DFT results

| Formula | Symmetry | System | Functional | Hole mass (harmonic mean over directions) [m_e] | Energy relative to the unstrained cell [meV/atom] | Shear stress [GPa] |
|---|---|---|---|---|---|---|
| InScY2N4 | R3m | +0.75% shear strain between [1-100] and [0001] | DFT-PBEsol | 0.423 | 0.218 | 0.719 |